Within r2SCAN+D3(BJ), a (0001)-oriented LaLuO$_{3}$ surface [R$\bar{3}$] (10.2 Å film) (remark: doubtful: it includes the strain energy of another functional's geometry) is found to have a surface energy per unit area of 1.21 J m⁻². a (100)-oriented SrCaSi$_{4}$ surface [I$\bar{4}$m2] (6.5 Å film) was studied in DFT (LDA) (remark: doubtful: it includes the strain energy of another functional's geometry), where its surface energy per unit area equals 1.05 J m⁻². Within DFT-PBEsol, a (100)-oriented Zn$_{2}$InAl$_{2}$ surface [I4/mmm] (4.0 Å film) is found to have a surface energy per unit area of 0.97 J m⁻². Within DFT (LDA), a (100)-oriented Ba$_{4}$SbTe$_{2}$Br surface [I4/mmm] (13.8 Å film) (remark: doubtful: it includes the strain energy of another functional's geometry) is found to have a surface energy per unit area of 0.35 J m⁻². The (10-10) facet of RbK2I3 [P-3m1] (13.1 Å thick film) was studied in r2SCAN+rVV10+SOC (remark: doubtful: it includes the strain energy of another functional's geometry), where its surface energy per unit area equals 0.35 J m⁻². Within WC, a (110)-oriented TiMnRuAl surface [F$\bar{4}$3m] (6.3 Å film) (remark: doubtful: it includes the strain energy of another functional's geometry) is found to have a surface energy per unit area of 2.49 J m⁻². a (10$\bar{1}$0)-oriented CoGa$_{2}$Al$_{6}$ surface [P$\bar{6}$2m] (11.8 Å film) was studied in DFT-HSE06 (remark: doubtful: it includes the strain energy of another functional's geometry), where its surface energy per unit area equals 0.99 J m⁻². Within BLYP, the (100) surface of MgPb2Sn2Se5 [Imm2] (8.3 Å film) (remark: doubtful: it includes the strain energy of another functional's geometry) is found to have a surface energy per unit area of 0.06 J m⁻².